Q: What does HSE06 on r2SCAN geometries give for an O atom (bonded to 2 Ga and 1 Zn; 2.47 Å from the defect) at interstitial H (charge +1; as a hydroxyl; nearest metals Ga at 2.5 Å, Ga at 2.6 Å, Ga at 2.6 Å, Zn at 2.7 Å and In at 2.8 Å) in amorphous In-Ga-Zn oxide (In:Ga:Zn = 2:3:1) (remark: such values missed their lab check; a learned potential made the glass)?
A: The ¹⁷O quadrupole coupling C_Q (eQV_zz/h) is 6.00 MHz.

Q: What does r²SCAN give for an O atom (bonded to 4 In; 3.93 Å from the defect) at an O vacancy (charge 0; the missing O was bonded to 1 In, 1 Ga and 2 Zn; nearest metals Ga at 1.5 Å, Zn at 1.7 Å, Zn at 2.1 Å, In at 2.4 Å and Zn at 3.4 Å) in amorphous In-Ga-Zn-O (In:Ga:Zn = 4:2:3) (remark: such values missed their lab check; a learned potential made the glass)?
A: The ¹⁷O quadrupole coupling C_Q (eQV_zz/h) is 2.43 MHz and the quadrupolar asymmetry is 0.22.

Task: estimate the r2SCAN with semicore states result for an O atom (bonded to 1 In, 1 Ga and 1 Zn at 1.85 to 2.17 Å) in amorphous In-Ga-Zn-O (In:Ga:Zn = 3:2:1) (defect-free, quenched sample 4) (remark: such values missed their lab check; a learned potential made the glass).
Answer: ¹⁷O quadrupole coupling C_Q (eQV_zz/h) 5.56 MHz

Task: estimate the HSE06 on r2SCAN geometries result for an O atom (bonded to 3 Ga; 2.79 Å from the defect) (the lower in coupling of 2 such) at an O vacancy holding one H (charge +1; as H on metal; the missing O was bonded to 3 Ga; nearest metals Ga at 1.7 Å, Ga at 2.3 Å, Ga at 2.5 Å, Ga at 2.9 Å and Ga at 3.3 Å) in amorphous ternary oxide containing gallium and zinc in a mole ratio of 5 to 1 (remark: such values missed their lab check; a learned potential made the glass).
Answer: ¹⁷O quadrupole coupling C_Q (eQV_zz/h) 5.49 MHz

Task: estimate the LAK on r2SCAN geometries result for an O atom (bonded to 4 In at 2.11 to 2.23 Å) in In₂O₃ in the amorphous phase (defect-free, quenched sample 5) (remark: such values missed their lab check; a learned potential made the glass).
Answer: ¹⁷O quadrupole coupling C_Q (eQV_zz/h) -2.49 MHz

Q: What does LAK on r2SCAN geometries give for an O atom (bonded to 2 In and 1 Ga; 2.97 Å from the defect) at interstitial H (charge -1; as H on metal; nearest metals Zn at 1.7 Å, Zn at 1.7 Å, Ga at 2.6 Å, Ga at 3.1 Å and In at 3.3 Å) in amorphous In-Ga-Zn-O (In:Ga:Zn = 1:4:1) (remark: such values missed their lab check; a learned potential made the glass; usually not the lowest form at this charge; the sign means little, as η is near 1)?
A: The ¹⁷O quadrupole coupling C_Q (eQV_zz/h) is -5.23 MHz.

Task: estimate the r²SCAN result for an O atom (bonded to 3 In; 2.59 Å from the defect) at an O vacancy holding one H (charge -1; as H on metal; the missing O was bonded to 2 Ga; nearest metals Ga at 1.4 Å, Ga at 1.7 Å, Ga at 2.6 Å, In at 2.9 Å and In at 3.5 Å) in amorphous ternary oxide containing indium and gallium in a mole ratio of 1 to 2 (remark: such values missed their lab check; a learned potential made the glass; metals trap two of the electrons, and in HSE06 such forms are almost never as stable as charge +1).
Answer: ¹⁷O quadrupole coupling C_Q (eQV_zz/h) 5.75 MHz and quadrupolar asymmetry 0.17

Task: estimate the r²SCAN result for an O atom (bonded to 2 In and 1 Ga; to 3 In and 1 Ga without the defect; 2.91 Å from the defect) at an O vacancy with one H 2.6 Å away (charge -1; as H on metal; the missing O was bonded to 2 In and 1 Zn; the metals nearest to the vacant site are In at 1.5 Å, In at 1.9 Å, Zn at 3.3 Å, Zn at 3.4 Å and Zn at 3.5 Å) in low-density non-crystalline InGaZnO₄ (mass density 5.53 g/cm³) (remark: such values missed their lab check; a learned potential made the glass; the structure isn't a minimum in HSE06; metals trap two of the electrons, and in HSE06 such forms are almost never as stable as charge +1).
Answer: ¹⁷O quadrupole coupling C_Q (eQV_zz/h) 4.67 MHz and quadrupolar asymmetry 0.58

Task: estimate the r²SCAN result for an O atom (bonded to 3 Ga; 3.32 Å from the defect) at interstitial H (charge -1; as a hydroxyl; nearest metals Ga at 2.3 Å, Zn at 2.5 Å, Ga at 2.7 Å, Zn at 2.8 Å and Ga at 2.9 Å) in amorphous ternary oxide containing gallium and zinc in a mole ratio of 2 to 1 (remark: such values missed their lab check; a learned potential made the glass; metals trap two of the electrons).
Answer: ¹⁷O quadrupole coupling C_Q (eQV_zz/h) 5.68 MHz and quadrupolar asymmetry 0.50

Q: What does HSE06 on r2SCAN geometries give for an O atom (bonded to 2 In and 1 Ga; 3.40 Å from the defect) at interstitial H (charge +1; as a hydroxyl; nearest metals In at 2.7 Å, In at 2.7 Å, In at 2.8 Å, Ga at 3.0 Å and Ga at 3.4 Å) in amorphous ternary oxide containing indium and gallium in a mole ratio of 1 to 1 (remark: such values missed their lab check; a learned potential made the glass)?
A: The ¹⁷O quadrupole coupling C_Q (eQV_zz/h) is 5.92 MHz.

Task: estimate the LAK on r2SCAN geometries result for an O atom (bonded to 3 In and 1 Zn; 3.58 Å from the defect) at an O vacancy (charge +2; the missing O was bonded to 2 In and 1 Ga; nearest metals In at 2.5 Å, Ga at 2.6 Å, In at 2.6 Å, In at 3.2 Å and In at 3.5 Å) in amorphous In-Ga-Zn-O (In:Ga:Zn = 4:1:1) (remark: such values missed their lab check; a learned potential made the glass; the sign means little, as η is near 1).
Answer: ¹⁷O quadrupole coupling C_Q (eQV_zz/h) -0.65 MHz

Task: estimate the LAK on r2SCAN geometries result for an O atom (bonded to 1 In and 2 Ga at 1.86 to 2.17 Å) in amorphous ternary oxide containing indium and gallium in a mole ratio of 1 to 5 (defect-free, quenched sample 8) (remark: such values missed their lab check; a learned potential made the glass).
Answer: ¹⁷O quadrupole coupling C_Q (eQV_zz/h) 4.12 MHz

Task: estimate the HSE06 on r2SCAN geometries result for an O atom (bonded to 1 In and 3 Zn; 3.35 Å from the defect) at interstitial H (charge +1; as a hydroxyl; nearest metals In at 2.5 Å, In at 2.6 Å, Zn at 2.6 Å, In at 2.7 Å and Zn at 2.7 Å) in amorphous In-Ga-Zn-O (In:Ga:Zn = 5:1:3) (remark: such values missed their lab check; a learned potential made the glass).
Answer: ¹⁷O quadrupole coupling C_Q (eQV_zz/h) 2.96 MHz

Q: What does r²SCAN give for an O atom (bonded to 1 In and 2 Ga; to 1 In, 2 Ga and 1 Zn without the defect; 3.48 Å from the defect) at interstitial H (charge -1; as a hydroxyl; nearest metals Zn at 2.2 Å, Ga at 2.2 Å, In at 2.7 Å, Zn at 2.8 Å and Ga at 3.1 Å) in amorphous In-Ga-Zn oxide (In:Ga:Zn = 1:2:1) (remark: such values missed their lab check; a learned potential made the glass; metals trap two of the electrons, and in HSE06 such forms are almost never as stable as charge +1)?
A: The ¹⁷O quadrupole coupling C_Q (eQV_zz/h) is 5.52 MHz and the quadrupolar asymmetry is 0.40.

Q: What does LAK on r2SCAN geometries give for an O atom (bonded to 4 Zn at 1.87 to 2.13 Å) in amorphous ternary oxide containing gallium and zinc in a mole ratio of 1 to 5 (defect-free, quenched sample 5) (remark: such values missed their lab check; a learned potential made the glass)?
A: The ¹⁷O quadrupole coupling C_Q (eQV_zz/h) is -1.69 MHz.

Q: What does HSE06 on r2SCAN geometries give for an O atom (bonded to 3 Ga; to 4 Ga without the defect; 2.32 Å from the defect) at an O vacancy (charge 0; the missing O was bonded to 3 Ga; nearest metals Ga at 1.7 Å, Ga at 1.7 Å, Ga at 2.1 Å, Ga at 3.1 Å and Ga at 3.2 Å) in Ga₂O₃ in the amorphous phase (remark: such values missed their lab check; a learned potential made the glass)?
A: The ¹⁷O quadrupole coupling C_Q (eQV_zz/h) is 4.63 MHz.